Relaxed structures from a DFT study of these cases:
- an O vacancy with added 2 H near the interface of SiO2 on relaxed Si0.25Ge0.75(001)
- an O vacancy near the interface of SiO2 on relaxed Si0.25Ge0.75(001)

They can include metastable forms and reference structures, such as a clean host or a free molecule. Learned potentials proposed many of the starting structures, and made any amorphous part.

A periodic cell (Ge70H6O71Si66, charge +1, net moment 1 μB), relaxed in HSE06:
213
Lattice="11.2212 0 0 0 11.2212 0 0.0683 0.5976 30.4881" pbc="T T T"
O 10.65 5.485 0.123
O 11.198 0.347 0.344
O 3.594 11.118 0.435
Ge 6.702 1.147 0.484
Ge 1.728 7.403 0.523
O 5.376 9.283 0.473
Si 4.832 4.821 0.72
Si 1.002 1.524 0.85
Si 6.707 6.38 0.757
Si 10.136 10.4 0.787
Si 9.652 4.468 0.901
Si 5.896 8.36 1.726
Si 2.791 0.372 1.814
Ge 5.702 2.912 1.905
Ge 2.943 5.782 1.896
Ge 0.128 8.646 1.94
Ge 8.376 0.163 2.014
Ge 11.042 3.015 2.162
Ge 8.345 5.739 2.335
Ge 4.213 1.582 3.321
Ge 1.483 4.376 3.345
Ge 4.331 7.234 3.299
Ge 7.087 9.791 3.316
Ge 1.611 10.011 3.305
Ge 9.905 7.26 3.412
Ge 9.718 1.548 3.542
Ge 7.045 4.154 3.573
Ge 0.063 0.093 4.748
Si 2.937 8.593 4.737
Ge 5.619 11.271 4.675
Si 2.858 2.965 4.753
Ge 5.602 5.699 4.783
Ge 0.059 5.76 4.775
Si 8.509 8.574 4.821
Si 8.449 2.901 4.995
Ge 1.47 1.546 6.127
Ge 7.102 7.11 6.132
Ge 1.505 7.186 6.12
Si 4.263 9.93 6.143
Ge 7.017 1.439 6.19
Si 4.207 4.314 6.165
Si 9.888 4.338 6.189
Si 9.886 9.931 6.169
Ge 0.054 2.932 7.55
Ge 5.607 2.902 7.548
Ge 2.848 5.719 7.548
Ge 5.662 8.53 7.513
Ge 2.874 11.321 7.538
Ge 8.492 5.705 7.577
Ge 0.054 8.54 7.558
Ge 8.487 11.289 7.571
Ge 4.234 1.51 9.009
Ge 9.875 1.514 8.973
Ge 1.468 4.298 8.985
Ge 7.079 4.261 8.974
Ge 4.258 7.131 8.956
Ge 9.871 7.128 9.004
Ge 1.486 9.908 8.995
Ge 7.085 9.871 8.974
Si 2.86 2.924 10.381
Si 8.497 2.888 10.366
Ge 0.037 5.667 10.4
Ge 5.636 5.68 10.359
Si 2.891 8.508 10.375
Si 8.463 8.511 10.38
Ge 0.046 11.306 10.399
Ge 5.662 11.274 10.378
Ge 7.129 1.466 11.748
Si 9.849 4.249 11.75
Si 4.231 4.287 11.738
Si 4.264 9.868 11.749
Si 9.839 9.876 11.723
Ge 1.489 1.53 11.782
Ge 1.506 7.079 11.758
Ge 7.057 7.102 11.751
Ge 5.664 2.905 13.059
Ge 8.461 5.647 13.111
Ge 11.224 8.472 13.07
Ge 2.918 11.283 13.133
Ge 0.031 2.916 13.188
Ge 2.883 5.639 13.216
Ge 5.619 8.482 13.187
Ge 8.51 11.239 13.188
Ge 1.418 9.872 14.442
Ge 4.372 1.489 14.53
Ge 7.028 4.278 14.533
Ge 9.868 7.025 14.521
Ge 9.891 1.471 14.613
Ge 7.11 9.795 14.612
Ge 1.453 4.256 14.683
Ge 4.217 7.095 14.676
Si 2.886 2.755 15.945
Si 8.415 2.876 15.878
Si 2.689 8.499 15.938
Si 8.528 8.381 15.97
Ge 0.107 11.246 16.005
Ge 5.773 11.272 15.997
Ge 5.67 5.661 16.058
Ge 0.04 5.752 16.093
Ge 3.75 10.32 17.032
Si 2.064 0.846 17.164
Si 10.278 9.434 17.18
Si 7.235 1.473 17.316
Si 4.238 4.152 17.267
Si 7.294 6.909 17.342
Si 0.838 7.769 17.26
Ge 9.841 4.11 17.35
H 10.759 3.111 18.075
O 8.456 0.906 18.293
O 3.25 4.983 18.33
Si 5.582 2.648 18.472
H 5.579 9.189 18.452
H 3.97 9.944 18.519
O 9.803 9.905 18.7
O 1.97 0.96 18.82
Si 8.754 5.71 18.753
O 6.494 9.134 18.756
O 1.066 7.591 18.904
O 4.526 1.633 19.209
Si 9.087 11.163 19.427
O 0.807 5.069 19.47
O 9.888 6.616 19.508
O 6.403 3.484 19.628
Si 2.365 4.663 19.644
Si 3.031 1.642 19.834
Si 0.263 6.555 19.85
O 2.499 3.136 20.062
Si 6.7 9.586 20.296
O 10.159 0.663 20.426
O 7.958 5.288 20.424
O 7.839 10.707 20.36
Si 6.539 4.425 20.885
O 2.854 5.521 20.906
O 5.283 10.092 20.909
O 5.43 5.553 21.001
H 8.143 6.045 21.006
O 4.071 7.779 21.222
O 7.182 8.322 21.217
O 3.154 0.968 21.273
O 0.502 6.856 21.403
Si 4.091 6.221 21.612
Si 4.427 9.176 21.947
Si 10.555 11.498 21.959
O 6.718 3.577 22.214
O 10.029 9.985 22.169
O 0.909 11.5 22.309
O 3.062 9.869 22.408
Si 2.502 11.393 22.501
Si 6.935 8.209 22.826
O 9.814 1.285 22.974
Si 0.304 6.686 22.991
O 7.052 6.625 23.141
O 4.023 6 23.203
O 5.47 8.828 23.161
O 10.914 5.244 23.397
O 10.339 7.684 23.379
Si 9.671 9.123 23.477
O 8.066 9.008 23.629
Si 6.44 3.132 23.762
O 1.677 6.953 23.81
O 3.017 0.722 23.918
O 5.103 2.271 23.955
O 7.635 2.159 24.173
Si 9.205 1.886 24.34
Si 3.045 6.358 24.456
O 6.367 4.513 24.603
Si 7.128 5.941 24.63
O 9.917 3.271 24.683
Si 10.096 4.854 24.744
O 10.266 9.787 24.779
Si 4.069 1.451 24.901
O 8.684 5.637 24.893
O 2.767 5.023 25.301
O 3.804 7.419 25.409
O 9.388 0.884 25.581
O 6.429 7.018 25.62
O 3.222 2.506 25.757
O 4.808 11.665 25.944
O 10.975 5.22 26.032
Si 10.254 10.816 25.988
O 0.584 11.185 26.207
Si 3.232 3.96 26.422
Si 5.099 7.635 26.373
O 5.167 9.204 26.763
O 4.684 4.303 27.027
Si 4.508 10.634 27.182
O 9.635 10.105 27.296
O 2.898 10.522 27.303
Si 10.769 5.128 27.626
Si 1.454 11.168 27.566
O 2.246 3.949 27.675
O 4.985 6.791 27.747
O 9.269 5.627 27.981
O 1.507 1.466 28.052
O 11.007 3.605 28.165
Si 5.26 5.253 28.194
O 6.824 4.853 28.292
O 0.627 6.145 28.282
Si 1.258 2.983 28.491
O 0.671 10.241 28.635
O 5.045 11.138 28.642
Si 10.348 9.726 28.695
O 10.388 8.155 28.998
Si 8.092 5.473 29.073
O 4.561 5.037 29.631
Si 0.237 7.064 29.562
H 7.459 2.296 29.727
O 7.556 6.859 29.761
O 9.542 10.463 29.877
O 1.575 3.024 30.065
O 8.668 4.49 30.246
Si 5.112 11.317 30.281
H 2.796 9.011 30.451

A periodic cell (Ge70H6O71Si66), relaxed in HSE06:
213
Lattice="11.2212 0 0 0 11.2212 0 0.0683 0.5976 30.4881" pbc="T T T"
O 10.569 5.57 0.11
O 11.143 0.306 0.368
Ge 6.682 1.171 0.495
Ge 1.675 7.415 0.484
O 5.383 9.293 0.451
O 3.59 11.115 0.45
Si 4.805 4.823 0.725
Si 6.69 6.377 0.737
Si 0.976 1.476 0.809
Si 10.091 10.362 0.83
Si 9.64 4.496 0.897
Si 5.887 8.37 1.712
Si 2.77 0.373 1.817
Ge 5.679 2.931 1.925
Ge 2.912 5.814 1.875
Ge 8.348 0.184 2.026
Ge 0.11 8.637 1.963
Ge 11.062 3.035 2.106
Ge 8.318 5.749 2.334
Ge 4.178 1.605 3.326
Ge 1.465 4.404 3.332
Ge 4.304 7.267 3.28
Ge 7.053 9.817 3.318
Ge 1.59 10.025 3.312
Ge 9.87 7.273 3.424
Ge 9.714 1.595 3.511
Ge 7.017 4.185 3.588
Ge 0.042 0.136 4.738
Si 2.923 8.624 4.742
Ge 5.592 11.304 4.681
Si 2.835 3.007 4.754
Ge 5.574 5.745 4.782
Ge 0.037 5.783 4.775
Si 8.483 8.613 4.822
Si 8.444 2.937 4.987
Ge 1.441 1.594 6.126
Ge 1.479 7.224 6.119
Ge 7.069 7.166 6.135
Ge 6.999 1.484 6.184
Si 4.181 4.364 6.167
Si 9.865 4.38 6.196
Si 4.236 9.974 6.151
Si 9.861 9.982 6.163
Ge 2.85 0.158 7.538
Ge 5.592 2.961 7.545
Ge 5.639 8.592 7.529
Ge 0.034 2.983 7.56
Ge 2.826 5.773 7.556
Ge 8.466 5.765 7.571
Ge 0.032 8.597 7.552
Ge 8.468 11.343 7.573
Ge 4.205 1.579 9.006
Ge 9.844 1.578 8.982
Ge 7.052 4.337 8.974
Ge 1.444 4.358 8.996
Ge 4.228 7.199 8.967
Ge 9.838 7.198 8.999
Ge 7.057 9.948 8.989
Ge 1.457 9.976 8.992
Si 2.844 2.996 10.396
Si 8.473 2.975 10.366
Ge 11.228 5.742 10.393
Ge 5.61 5.754 10.368
Si 2.862 8.589 10.38
Si 8.436 8.585 10.386
Ge 0.028 11.381 10.405
Ge 5.64 11.371 10.391
Ge 1.469 7.155 11.749
Si 4.238 9.961 11.748
Si 9.809 9.963 11.721
Ge 1.463 1.613 11.798
Ge 7.083 1.603 11.762
Si 9.827 4.33 11.758
Si 4.21 4.37 11.759
Ge 7.027 7.182 11.763
Ge 5.651 3.046 13.138
Ge 8.43 5.721 13.121
Ge 11.19 8.547 13.059
Ge 2.912 11.386 13.148
Ge 11.24 3.02 13.211
Ge 2.839 5.72 13.212
Ge 5.579 8.571 13.186
Ge 8.484 11.375 13.151
Ge 1.398 9.946 14.406
Ge 9.837 7.103 14.516
Ge 7.073 9.952 14.545
Ge 4.332 1.619 14.578
Ge 9.83 1.604 14.611
Ge 7.011 4.44 14.646
Ge 1.436 4.362 14.729
Ge 4.157 7.181 14.664
Si 2.65 8.585 15.927
Si 8.505 8.558 15.86
Ge 0.082 11.357 15.909
Si 2.874 2.889 16.042
Si 8.409 3.003 15.972
Ge 5.749 11.377 15.994
Ge 11.21 5.839 16.125
Ge 5.63 5.889 16.133
Ge 3.755 10.374 17.016
Si 2.025 0.868 17.096
Si 10.296 9.533 17.054
Si 0.787 7.855 17.248
Si 7.211 1.551 17.357
Ge 9.922 4.169 17.44
Si 4.311 4.281 17.369
Si 7.193 7.323 17.367
H 11.021 3.092 17.648
H 8.06 6.343 18.067
O 8.413 0.914 18.305
Si 5.507 2.615 18.549
O 3.433 5.105 18.527
O 6.591 8.378 18.491
H 3.966 10.01 18.484
O 9.888 9.951 18.597
O 1.807 0.814 18.752
O 4.312 1.531 18.871
O 0.891 7.777 18.91
Si 9.009 11.065 19.361
O 1.009 5.289 19.552
Si 2.902 1.581 19.664
Si 2.461 4.642 19.735
Si 9.439 4.825 19.726
O 2.312 3.064 19.763
O 9.98 6.375 19.898
Si 6.704 9.074 19.944
O 5.979 3.093 20.024
Si 0.344 6.703 19.983
O 7.718 10.327 20.003
O 7.911 4.814 20.259
O 5.24 9.601 20.434
O 9.966 0.589 20.458
H 10.192 3.907 20.607
Si 6.595 4.233 20.965
O 7.199 7.979 21.036
O 3.16 1.032 21.144
O 5.537 5.437 21.089
O 2.972 5.088 21.189
O 3.915 7.504 21.289
O 0.718 7.141 21.488
Si 4.179 5.979 21.741
Si 4.428 8.979 21.698
Si 10.566 11.455 21.93
O 3.166 9.864 22.146
O 10.039 9.953 22.171
O 0.956 11.431 22.162
Si 2.567 11.361 22.341
O 6.882 3.522 22.377
Si 6.938 7.988 22.63
O 5.532 8.778 22.891
O 9.937 1.246 23.013
Si 0.506 6.906 23.07
O 6.893 6.48 23.186
O 4.185 5.844 23.347
O 11.024 5.488 23.384
O 8.124 8.7 23.415
Si 9.65 9.147 23.5
O 10.724 7.987 23.695
O 3.105 0.665 23.776
O 1.907 7.022 23.849
Si 6.589 3.05 23.889
O 5.222 2.212 24.028
O 7.745 2.013 24.321
Si 9.354 1.955 24.338
O 9.888 3.453 24.358
Si 3.187 6.325 24.526
Si 10.145 4.995 24.648
Si 7.172 5.912 24.676
Si 4.096 1.387 24.841
O 6.57 4.407 24.793
O 8.772 5.822 24.844
O 9.69 10.068 24.785
O 2.78 5.031 25.381
O 3.929 7.4 25.469
O 9.819 1.217 25.701
O 3.223 2.462 25.661
O 6.522 6.971 25.727
O 4.751 11.582 25.928
O 10.977 5.157 26.013
Si 10.238 10.911 26.002
O 0.628 10.778 26.114
Si 3.23 3.881 26.408
Si 5.196 7.598 26.454
O 5.239 9.168 26.864
O 4.662 4.21 27.073
Si 4.518 10.59 27.204
O 9.593 10.304 27.357
O 2.915 10.427 27.369
Si 1.435 11.02 27.5
O 2.205 3.823 27.627
Si 10.737 5.074 27.598
O 1.339 1.37 27.808
O 5.013 6.726 27.805
O 9.235 5.576 27.956
O 10.954 3.55 28.141
Si 5.243 5.175 28.224
O 6.804 4.767 28.344
O 0.586 6.084 28.285
Si 1.185 2.857 28.387
O 5.043 11.173 28.643
Si 10.311 9.749 28.694
O 0.649 10.223 28.668
O 10.353 8.152 28.858
Si 8.076 5.433 29.07
Si 0.18 7.077 29.502
H 7.434 2.321 29.736
O 4.526 4.976 29.657
O 7.542 6.83 29.744
O 1.561 2.829 29.948
O 9.508 10.379 29.937
O 8.672 4.478 30.255
Si 5.106 11.335 30.281
H 2.749 9.031 30.436
